When SnSe2 (#122) (-3% axial strain in the [110] direction) is calculated with PBEsol (remark: doubtful: it relaxed to a cell whose proportions differ from the given one's by over 8%), the strain energy Es is 1.143 meV/atom and the uniaxial stress (tension positive) is -0.461 GPa.

We ran HSEsol on GeSi6C (#160) (+2.4% uniaxial deformation along [1-100], cell otherwise fixed) and found that its strain energy Es is 6.121 meV/atom and its uniaxial stress (tension positive) is 4.528 GPa.